Calculated properties

crystal & space group & system & functional & remark & phonon frequency at 50% cumulative lattice thermal conductivity [THz] & phonon MFP at 50% thermal conductivity accumulation [nm] \\
\hline
rock salt MgO & - & C_i defect, BTE-RTA, T = 300 K, q = +4, n_def = 1e20 cm⁻³, carrier-phonon scattering not included & r2SCAN + T-matrix and Boltzmann transport & this method missed its lab check on dopants that give free carriers; the defect's scattering is probably a little low & 5.0 & 29 \\
rutile SnO2 & P42/mnm & P_O defect, defect charge +3, off-center P resembling an interstitial next to a vacancy, scattering by free carriers excluded, 1e20 defects per cm³, at 300 K within the RTA & HSE06 (partly with r2SCAN force constants) + T-matrix and Boltzmann transport & the same calculation in r2SCAN missed its lab check on dopants that give free carriers; the defect's scattering is probably a little low & 2.4 & 30 \\
zinc blende InAs & F-43m & Nb_In defect, q = +1, S = 1/2, n_def = 1 × 10²⁰ cm⁻³, T = 300 K, RTA solution, no scattering by free electrons or holes & HSE06 (partly with r2SCAN force constants) + T-matrix and Boltzmann transport & the same calculation in r2SCAN missed its lab check on dopants that give free carriers; the defect's scattering is probably a little low; leaves out scattering by the defect's spin or reorientation; from a small supercell, whose images affect the defect strongly & 0.98 & 370 \\
monoclinic Ga2O3 & - & Ce_Ga defect, Ga_oct site, q = +1, 1×10²⁰ defects cm⁻³, T = 300 K, RTA without phonon-electron scattering & PBEsol (partly with r2SCAN force constants) + T-matrix and Boltzmann transport & the same calculation in r2SCAN missed its lab check on dopants that give free carriers; the defect's scattering is probably a little low & 2.2 & 36 \\
bixbyite In2O3 & - & N_i defect, BTE-RTA, T = 300 K, q = +3, n_def = 1e20 cm⁻³, carrier-phonon scattering not included & PBEsol (partly with r2SCAN force constants) + T-matrix and Boltzmann transport & the same calculation in r2SCAN missed its lab check on dopants that give free carriers; the defect's scattering is probably a little low; rough, as an atom is too loosely held to be harmonic & 1.2 & 160 \\
zinc-blende GaSb & F-43m & Cu on Ga's site, charge -2, no free-carrier scattering, 1e20 defects/cm³, 300 K, relaxation-time approximation & r2SCAN + T-matrix and Boltzmann transport & this method missed its lab check on dopants that give free carriers; the defect's scattering is probably a little low & 1.2 & 510 \\
cubic InP & F-43m & Ni_i defect, q = +1, S = 1/2, n_def = 1 × 10²⁰ cm⁻³, T = 300 K, RTA solution, no scattering by free electrons or holes & HSE06 (partly with r2SCAN force constants) + T-matrix and Boltzmann transport & the same calculation in r2SCAN missed its lab check on dopants that give free carriers; the defect's scattering is probably a little low; leaves out scattering by the defect's spin or reorientation; from a small supercell, whose images affect the defect strongly & 1.1 & 460 \\
wurtzite BeO & - & N_i defect, BTE-RTA, T = 300 K, q = -1, n_def = 1e20 cm⁻³, carrier-phonon scattering not included & PBEsol (partly with r2SCAN force constants) + T-matrix and Boltzmann transport & the same calculation in r2SCAN missed its lab check on dopants that give free carriers; the defect's scattering is probably a little low & 8.5 & 41 \\